Calculated properties

## tetragonal (P42/nmc) phase of HfO2 with cation-site Nb on 3.12% of cation sites and anion-site N on 1.56% of anion sites, no applied stress, one SQS realization with cell contents Hf31NbO63N
HSE06 hybrid DFT results
remark: not checked against measurements; the tetragonal cell is distorted, and is tetragonal only on average
average ion-clamped dielectric constant ε∞: 4.48

## charge-compensated Ca-doped tetragonal HfO2 (P42/nmc) with Ca on 6.25% of cation sites and vacancies on 3.12% of O sites, no applied stress, one SQS realization with cell contents Hf30Ca2O62
DFT-LDA results
remark: not checked against measurements; the tetragonal cell is distorted, and is tetragonal only on average
average ion-clamped dielectric constant ε∞: 5.04

## polar orthorhombic Hf0.5Zr0.5O2 (space group 29) with cation-site Ni at 6.25% and compensating O vacancies on 3.12% of the O sublattice, no applied stress, one SQS realization with cell contents Hf15Zr15Ni2O62
HSE06 hybrid DFT results
remark: not checked against measurements
average ion-clamped dielectric constant ε∞: 4.49

## charge-compensated Yb-doped tetragonal ZrO2 (P42/nmc) with Yb on 18.8% of cation sites and vacancies on 4.69% of O sites, no applied stress, one SQS realization with cell contents Zr26Yb6O61
r2SCAN meta-GGA results
remark: not checked against measurements; the tetragonal cell is distorted, and is tetragonal only on average; nearer to cubic than to tetragonal
average ion-clamped dielectric constant ε∞: 4.84

## Pca2_1 HfO2:W with 12.5% W and 6.25% charge-compensating vacancies, both on the cation sublattice, no applied stress, one SQS realization with cell contents Hf26W4O64
r2SCAN meta-GGA results
remark: not checked against measurements
average ion-clamped dielectric constant ε∞: 4.76

## Sc,Ta-codoped polar orthorhombic Hf0.5Zr0.5O2 (Pca2₁) with 12.5% Sc and 12.5% Ta on the cation sites, no applied stress, one SQS realization with cell contents Hf12Zr12Sc4Ta4O64
r2SCAN+rVV10 results
remark: not checked against measurements
average ion-clamped dielectric constant ε∞: 4.98

## monoclinic (P21/c) ZrO2 with Al on 6.25% and Si on 3.12% of cation sites and compensating vacancies on 1.56% of O sites, no applied stress, one SQS realization with cell contents Zr29Al2SiO63
DFT-LDA results
remark: not checked against measurements
average ion-clamped dielectric constant ε∞: 5.09

## polar orthorhombic Hf0.5Zr0.5O2 (space group 29) with cation-site Be at 3.12% and compensating O vacancies on 1.56% of the O sublattice, no applied stress, one SQS realization with cell contents Zr16Hf15BeO63
DFT-LDA results
remark: not checked against measurements
average ion-clamped dielectric constant ε∞: 5.23

## tetragonal (P42/nmc) ZrO2 with Si on 6.25% of the cation sites, clamped to the polar phase's (111) plane at +2% biaxial strain, in its own lowest orientation, one quasi-random Zr30Si2O64 cell
DFT-LDA results
remark: not checked against measurements; the tetragonal cell is distorted, and is tetragonal only on average
average ion-clamped dielectric constant ε∞: 5.36

## tetragonal (P42/nmc) HfO2 with Gd on 12.5% of the cation sites and compensating vacancies on 3.12% of the O sites, stress-free, one quasi-random Hf28Gd4O62 cell
r2SCAN meta-GGA results
remark: not checked against measurements; the tetragonal cell is distorted, and is tetragonal only on average; the cell is held, and may deform if free
average ion-clamped dielectric constant ε∞: 4.63

## tetragonal (P42/nmc) HfO2 with Nd on 6.25% of the cation sites and compensating vacancies on 1.56% of the O sites, clamped to the polar phase's (111) plane at +2% biaxial strain, in its own lowest orientation, one quasi-random Hf30Nd2O63 cell
r2SCAN+rVV10 results
remark: not checked against measurements; the tetragonal cell is distorted, and is tetragonal only on average
average ion-clamped dielectric constant ε∞: 4.67

## tetragonal (P42/nmc) Hf0.5Zr0.5O2 with Sc on 6.25% of the cation sites and compensating vacancies on 1.56% of the O sites, clamped to the polar phase's (111) plane at -2% biaxial strain, in its own lowest orientation, one quasi-random Hf15Zr15Sc2O63 cell
DFT (PBEsol) results
remark: not checked against measurements; the tetragonal cell is distorted, and is tetragonal only on average
average ion-clamped dielectric constant ε∞: 5.24

## charge-compensated La-doped tetragonal HfO2 (P42/nmc) with La on 6.25% of cation sites and vacancies on 1.56% of O sites, in-plane lattice fixed to the polar phase's (001) plane at -2% biaxial strain, most stable orientation of this phase, one Hf30La2O63 special quasirandom structure
DFT-LDA results
remark: not checked against measurements; the tetragonal cell is distorted, and is tetragonal only on average
average ion-clamped dielectric constant ε∞: 5.14

## lutetium and niobium co-doped tetragonal-phase HfO2 (P42/nmc), at 6.25% and 6.25% of cation sites, respectively, no applied stress, one SQS realization with cell contents Hf28Lu2Nb2O64
DFT-LDA results
remark: not checked against measurements; the cell is held, and may deform if free
average ion-clamped dielectric constant ε∞: 5.29

## tetragonal (P42/nmc) HfO2 with Ca on 6.25% of the cation sites and compensating vacancies on 3.12% of the O sites, clamped to the polar phase's (111) plane at 0% biaxial strain, in its own lowest orientation, one quasi-random Hf30Ca2O62 cell
DFT (PBEsol) results
remark: not checked against measurements; the tetragonal cell is distorted, and is tetragonal only on average
average ion-clamped dielectric constant ε∞: 5.01

## Pca21-phase ZrO2 containing Ce on 12.5% of the cation sites, the dopants grouped on adjacent sites, unstrained Zr28Ce4O64 supercell
HSE06 hybrid DFT results
remark: not checked against measurements
average ion-clamped dielectric constant ε∞: 4.80

## tetragonal (P42/nmc) phase of Hf0.5Zr0.5O2 with cation-site Ta on 3.12% of cation sites and anion-site N on 1.56% of anion sites, no applied stress, one SQS realization with cell contents Zr16Hf15TaO63N
r2SCAN meta-GGA results
remark: not checked against measurements
average ion-clamped dielectric constant ε∞: 4.97

## P42/nmc-phase HfO2 with 1.56% O-site vacancies left uncompensated, coherent with the polar phase's (111) plane at 0% biaxial strain, in its own energetically preferred orientation, Hf32O63 simulation cell
r2SCAN meta-GGA results
remark: not checked against measurements
average ion-clamped dielectric constant ε∞: 4.88

## monoclinic (P21/c) ZrO2 with La on 3.12% and Al on 3.12% of cation sites and compensating vacancies on 1.56% of O sites, no applied stress, one SQS realization with cell contents Zr30LaAlO63
r2SCAN+rVV10 results
remark: not checked against measurements
average ion-clamped dielectric constant ε∞: 4.82

## polar orthorhombic HfO2 (space group 29) with cation-site Sc at 12.5% and compensating O vacancies on 3.12% of the O sublattice, no applied stress, one SQS realization with cell contents Hf28Sc4O62
HSE06 hybrid DFT results
remark: not checked against measurements
average ion-clamped dielectric constant ε∞: 4.34

## polar orthorhombic Hf0.5Zr0.5O2 (space group 29) with cation-site Mg at 6.25% and compensating O vacancies on 3.12% of the O sublattice, no applied stress, one SQS realization with cell contents Hf15Zr15Mg2O62
DFT (PBEsol) results
remark: not checked against measurements
average ion-clamped dielectric constant ε∞: 5.16

## polar orthorhombic (Pca21) ZrO2 with 6.25% Ce on the cation sites, the dopants filling adjacent cation planes in turn, normal to the b axis, unstrained Zr30Ce2O64 supercell
r2SCAN+rVV10 results
remark: not checked against measurements
average ion-clamped dielectric constant ε∞: 5.19

## Pca2₁ Hf0.5Zr0.5O2 with 12.5% Te on the cation sites, no applied stress, one SQS realization with cell contents Hf14Zr14Te4O64
r2SCAN+rVV10 results
remark: not checked against measurements
average ion-clamped dielectric constant ε∞: 5.16

## Pca2_1 HfO2:W with 6.25% W and 3.12% charge-compensating vacancies, both on the cation sublattice, no applied stress, one SQS realization with cell contents Hf29W2O64
DFT (PBEsol) results
remark: not checked against measurements
average ion-clamped dielectric constant ε∞: 5.28